Simulation summary

A neutral Zr vacancy in Y2ZrO5 (space group C2/c) (32-atom cell, from the pure elements) was studied in DFT-r2SCAN (remark: doubtful: the cell, or its vacuum, may be too small for this result), where its defect formation energy equals 16.25 eV.

the Y-Au-Ag-Al compound YAuAgAl (space group #216) was studied in DFT-r2SCAN, where its density of electronic states g(E) within roughly 0.2 eV on either side of the Fermi level equals 0.357 states/eV per atom and its avg. Fermi velocity vF equals 7.251 10⁵ m/s.

A (100)-oriented film of SrO2 (strontium oxide) (ca. 10 Å thick, outermost oxygen exchanged for sulfur) was studied in DFT-HSE06, where its theoretical lowest direct bandgap equals 3.249 eV.

Within DFT-HSE06, a (110)-oriented Ti5CN4 surface (space group #139) (6.3 Å slab) is found to have an E_vac − EF of 2.87 eV.

Within PET-OMAD-S (machine-learned potential), the Zr-Pt compound Zr3Pt (space group #223) is found to have a ν_VRH of 0.335, a longitudinal wave speed cL in a polycrystal of 4.391 km s⁻¹, a polycrystalline transverse sound velocity of 2.186 km s⁻¹ and a ΘD (elastic) of 271.6 K.

Zr10FeSb5 (zirconium iron antimonide) (space group #5) was studied in DFT-HSE06, where its density of electronic states g(E) within roughly 0.4 eV on either side of the Fermi level equals 0.543 states/eV per atom and its largest single-site spin moment (m_max) equals 3.161 Bohr magnetons.

Within BEEF-vdW, a (100) slab of Au-Cu-Sn-Bi compound Au2Cu2SnBi (space group #107) (8.4 Å slab) (remark: doubtful) is found to have a density of electronic states g(E) within roughly 0.2 eV on either side of the Fermi level of 0.410 states/eV per atom.

Cr3Si4 (chromium silicide) (space group #139) was studied in DFT-HSE06, where its density of electronic states g(E) within roughly 0.4 eV on either side of the Fermi level equals 0.247 states/eV per atom.

a (111)-oriented L12 MnPd3 surface (space group #221) (6.7 Å slab) was studied in PBEsol+DMFT, where its largest screened d-shell local moment in the paramagnetic phase equals 4.183 Bohr magnetons and its highest instantaneous on-site magnetic moment of the d electrons equals 4.253 Bohr magnetons.

Within DFT-r2SCAN, ScCuB (scandium copper boride) (space group #63) is found to have a density of electronic states g(E) within roughly 0.4 eV on either side of the Fermi level of 0.345 states/eV per atom.

A (110) slab of In-Sn compound InSn (space group #141) (3.4 Å slab) was studied in DFT-PBEsol, where its E_vac − EF equals 4.08 eV.

Within PET-MAD-S 1.6 (machine-learned potential), the (001) surface of BaCuSi (space group P213) (9.8 Å film) is found to have a surface energy of 0.80 J/m^2.

Within DFT (LDA), Pb incorporated on the Li sublattice (next to 6 Cl) in Li4Cl3Br (space group #221) (substitution level 1/32) is found to have a net spin magnetization integrated over the cell of 1 Bohr magnetons and a largest single-site spin moment (m_max) of 0.197 Bohr magnetons.

Within rVV10, ZrTeS4 (space group #12) (remark: without LO-TO splitting) is found to have a top zone-centre optical mode of 303 1/cm.

A (001) slab of CdTe (cadmium telluride) (space group #62) (11.5 Å slab) was studied in DFT-r2SCAN, where its electron affinity (EA) equals 3.96 eV. Experiment gives CdTe (zinc blende, F-43m) an electron affinity of 4.28 eV (300 K).

Within DFT-r2SCAN, Cd5SSe2Te2 (space group Cm) is found to have a formation enthalpy of -0.68 eV/atom.